Formula	Space group	System	Theory	Result
InGa2NAs2	Imm2	Si substituting for Ga (next to 4 As), 25% Si	DFT-LDA	average DOS within approximately ±0.4 eV of the Fermi level 0.189 states/eV per atom
In7AlAs8	R3m, No. 160	neutral As vacancy (site 7 of 8), supercell size: 48 atoms	DFT (r2SCAN)	largest single-site spin moment (m_max) 0.098 μB